DFT results

CdI2-type RhTe2, gap: HSE06, wavelength: 276, period: 111, width: 33, height: 167 by Meep, on r2SCAN+D4 => wire-grid PER at 276 nm 26.3 dB, wire-grid transmission for the passed polarisation at 276 nm 47 %